With DFT (PBEsol), we obtain for a (110) film of NiFe (about 10 Å thick, with Al for the outermost Fe) a mean distance to the nearest neighbour of 2.453 Å, a height between the outermost atoms of 8.877 Å and a distance from a replaced site to the nearest atom of the rest of the film of 2.486 Å. Calculations on the (311) surface plane of face-centered cubic Mg (8.1-Å-thick slab) with r2SCAN meta-GGA yield a mean distance to the nearest neighbour of 3.068 Å, a distance between the film's outermost nuclei of 6.445 Å and a shortest distance between two atoms of 3.059 Å. With DFT (PBEsol), we obtain for the (001) surface plane of SrRuO$_{3}$ (space group Pnma, #62) (11.1-Å-thick slab) a mean distance to the nearest neighbour of 2.036 Å, a distance between the film's outermost nuclei of 10.32 Å and a shortest distance between two atoms of 1.849 Å. With DFT (PBEsol), we obtain for the (001) surface plane of CrB-type YbSi (space group Cmcm, #63) (11.5-Å-thick slab) a mean distance to the nearest neighbour of 2.706 Å, a distance between the film's outermost nuclei of 10.04 Å and a shortest distance between two atoms of 2.364 Å. Calculations on a nanosheet of SnCuO$_{2}$ (space group P4mm, #99) (3 layers thick) with PBE+D3(BJ) yield a mean distance to the nearest neighbour of 2.030 Å, a height between the outermost atoms of 9.953 Å and a mean spacing of the layers of 4.213 Å. Calculations on the (100) surface plane of HfTiO$_{4}$ (space group I$\bar{4}$m2, #119) (3.9-Å-thick slab) with DFT (PBEsol) yield a mean distance to the nearest neighbour of 1.896 Å, a distance between the film's outermost nuclei of 3.214 Å and a shortest distance between two atoms of 1.783 Å. Calculations on the (11$\bar{2}$0) surface plane of Y$_{2}$ScGaN$_{4}$ (space group R3m, #160) (6.6-Å-thick slab) with DFT (PBEsol) yield a mean distance to the nearest neighbour of 2.076 Å, a distance between the film's outermost nuclei of 5.228 Å and a shortest distance between two atoms of 1.898 Å. With DFT (PBE), we obtain for the (100) surface of HfWO4 (space group P-1) (5.0 Å film) a mean distance to the nearest neighbour of 1.990 Å, a distance between the film's outermost nuclei of 4.274 Å and a shortest distance between two atoms of 1.942 Å. With DFT (PBE), we obtain for the (110) surface of Nb (space group Im-3m) (11.7 Å film) a mean distance to the nearest neighbour of 2.796 Å, a distance between the film's outermost nuclei of 9.153 Å and a shortest distance between two atoms of 2.779 Å. With DFT-LDA, we obtain for the (001) surface plane of TiVSi$_{4}$ (space group P2/c, #13) (11.5-Å-thick slab) a mean distance to the nearest neighbour of 2.432 Å, a distance between the film's outermost nuclei of 10.45 Å and a shortest distance between two atoms of 2.392 Å. Calculations on the (11$\bar{2}$0) surface plane of TiNb$_{2}$MoN$_{4}$ (space group P$\bar{6}$m2, #187) (4.4-Å-thick slab) with DFT (PBE) yield a mean distance to the nearest neighbour of 2.039 Å, a distance between the film's outermost nuclei of 2.764 Å and a shortest distance between two atoms of 1.931 Å. With DFT (PBE), we obtain for the (001) surface plane of rutile TiO$_{2}$ (space group P4$_{2}$/mnm, #136) (5.9-Å-thick slab) a mean distance to the nearest neighbour of 1.795 Å, a distance between the film's outermost nuclei of 4.729 Å and a shortest distance between two atoms of 1.775 Å. With DFT (PBEsol), we obtain for the (11$\bar{2}$0) surface plane of NiAs-type CrTe (10.1-Å-thick slab) a mean distance to the nearest neighbour of 2.688 Å, a distance between the film's outermost nuclei of 8.181 Å and a shortest distance between two atoms of 2.642 Å. Calculations on the (10$\bar{1}$1) surface plane of Hf$_{2}$P$_{2}$S (space group P$\bar{3}$m1, #164) (6.2-Å-thick slab) with DFT (PBE) yield a mean distance to the nearest neighbour of 2.457 Å, a distance between the film's outermost nuclei of 5.178 Å and a shortest distance between two atoms of 2.342 Å. Calculations on the (001) surface plane of CoWP (space group Pnma, #62) (13.4-Å-thick slab) with r2SCAN meta-GGA yield a mean distance to the nearest neighbour of 2.237 Å, a distance between the film's outermost nuclei of 12.15 Å and a shortest distance between two atoms of 2.142 Å. With DFT (PBEsol), we obtain for the (100) surface of AlSc4N5 (space group I4/m) (6.9 Å film) a mean distance to the nearest neighbour of 2.049 Å, a distance between the film's outermost nuclei of 6.657 Å and a shortest distance between two atoms of 1.977 Å. Calculations on the (110) surface plane of rock-salt LiCl (space group Fm$\bar{3}$m, #225) (19.7-Å-thick slab) with r2SCAN meta-GGA yield a mean distance to the nearest neighbour of 2.484 Å, a distance between the film's outermost nuclei of 18.13 Å and a shortest distance between two atoms of 2.363 Å. With PBE+D3(BJ), we obtain for a nanosheet of Sb$_{4}$As$_{3}$Br$_{3}$ (space group C2/m, #12) (1L nanosheet) a mean distance to the nearest neighbour of 2.812 Å, a height between the outermost atoms of 7.098 Å, a lattice constant a of 4.011 Å and a lattice constant b of 7.196 Å. Calculations on the (010) surface plane of W$_{3}$Ge$_{2}$Si$_{4}$ (space group C2/m, #12) (4.6-Å-thick slab) with DFT (PBEsol) yield a mean distance to the nearest neighbour of 2.517 Å, a distance between the film's outermost nuclei of 3.883 Å and a shortest distance between two atoms of 2.459 Å. With DFT (PBEsol), we obtain for the (0001) surface plane of Fe$_{2}$S$_{3}$ (space group R$\bar{3}$c, #167) (9.1-Å-thick slab) (remark: doubtful) a mean distance to the nearest neighbour of 2.146 Å, a distance between the film's outermost nuclei of 8.358 Å and a shortest distance between two atoms of 2.057 Å. With DFT (PBE), we obtain for the (100) surface of TiMo (space group Cmmm) (7.9 Å film) a mean distance to the nearest neighbour of 2.599 Å, a distance between the film's outermost nuclei of 6.224 Å and a shortest distance between two atoms of 2.549 Å. Calculations on the (001) surface plane of NaSbO$_{2}$ (space group C2/c, #15) (10.9-Å-thick slab) with r2SCAN meta-GGA yield a mean distance to the nearest neighbour of 2.049 Å, a distance between the film's outermost nuclei of 8.713 Å and a shortest distance between two atoms of 1.901 Å. Calculations on the (11$\bar{2}$0) surface plane of AgAuSSe (space group R3m, #160) (6.0-Å-thick slab) with DFT-LDA yield a mean distance to the nearest neighbour of 2.354 Å, a distance between the film's outermost nuclei of 4.872 Å and a shortest distance between two atoms of 2.302 Å. With DFT-LDA, we obtain for the (010) surface plane of W$_{3}$Mo (space group Cmmm, #65) (6.7-Å-thick slab) a mean distance to the nearest neighbour of 2.658 Å, a distance between the film's outermost nuclei of 4.309 Å and a shortest distance between two atoms of 2.652 Å. Calculations on the (100) surface plane of SnSiO$_{4}$ (space group Pmn2$_{1}$, #31) (7.4-Å-thick slab) with DFT (PBEsol) yield a mean distance to the nearest neighbour of 1.825 Å, a distance between the film's outermost nuclei of 6.684 Å and a shortest distance between two atoms of 1.636 Å. Calculations on the (111) surface plane of bcc K (21.4-Å-thick slab) with DFT (PBE) yield a mean distance to the nearest neighbour of 4.468 Å, a distance between the film's outermost nuclei of 19.37 Å and a shortest distance between two atoms of 4.451 Å. With DFT (PBEsol), we obtain for the (100) surface plane of MnP-type PtSi (5.6-Å-thick slab) a mean distance to the nearest neighbour of 2.365 Å, a distance between the film's outermost nuclei of 4.482 Å and a shortest distance between two atoms of 2.350 Å. Calculations on the (100) surface of NaAlGe (space group P4/nmm) (6.2 Å film) with r2SCAN meta-GGA yield a mean distance to the nearest neighbour of 2.728 Å, a distance between the film's outermost nuclei of 4.537 Å and a shortest distance between two atoms of 2.468 Å. Calculations on the (110) surface plane of Na$_{2}$BrCl (space group P4/mmm, #123) (5.8-Å-thick slab) with DFT (PBEsol) yield a mean distance to the nearest neighbour of 2.807 Å, a distance between the film's outermost nuclei of 3.214 Å and a shortest distance between two atoms of 2.724 Å. With r2SCAN meta-GGA, we obtain for the (100) surface plane of BaMgSi (space group P4/nmm, #129) (4.6-Å-thick slab) a mean distance to the nearest neighbour of 2.842 Å, a distance between the film's outermost nuclei of 3.491 Å and a shortest distance between two atoms of 2.665 Å. Calculations on a sheet of Sb2S3 (space group R-3m) (2 layers) with r2SCAN+D3(BJ) yield a mean distance to the nearest neighbour of 2.701 Å, a height between the outermost atoms of 15.78 Å and a mean spacing of the layers of 9.299 Å. Calculations on a sheet of WTe2 (space group Pmn21) (2 layers) with PBE+D3(BJ) yield a mean distance to the nearest neighbour of 2.742 Å, a height between the outermost atoms of 11.03 Å and a mean spacing of the layers of 6.854 Å.